Calculated properties

| compound | system | theory | remark | effective coordination number in cation layer 1 (counted from the surface, mean of both faces) | effective coordination number in cation layer 2 (counted from the surface, mean of both faces) | effective coordination number in cation layer 3 (counted from the surface, mean of both faces) | effective coordination number in cation layer 4 (counted from the surface, mean of both faces) |
|---|---|---|---|---|---|---|---|
| isolated (0001)-oriented La₂O₃ film with 8 cation layers, taken from the hexagonal P-3m1 structure | indexing cell: 3.9 × 3.9 × 6.1 Å, adsorbates: none | r2SCAN+rVV10 | not checked against measurements | 4.8 | 6.0 | 6.0 | 6.0 |